First-principles data

Formula & Space group & Theory & Computed smallest direct gap [eV] \\
\hline
RbSi3As3 & Pmn2_1 & HSE06 & 1.45 \\